First-principles data

[DFT (r2SCAN)] Cd2O4Ti (P4_322, No. 95): conduction-band effective mass = 0.44 m_0
[BLYP] O2Sc (C2/m, No. 12), -1.2% biaxial strain in the (001) plane: conduction-band effective mass = 1.50 m_0